- Fe3B7O13I boracite (space group F-43c): HSE06 maximum absolute local magnetic moment on Fe (atomic-sphere integration) 3.45 μ_B
- sodium yttrium mercury fluoride Na2YHgF8 (space group P-1): HSE06 maximum absolute local magnetic moment on Hg (atomic-sphere integration) 0.35 μ_B, maximum absolute local magnetic moment on F (atomic-sphere integration) 0.17 μ_B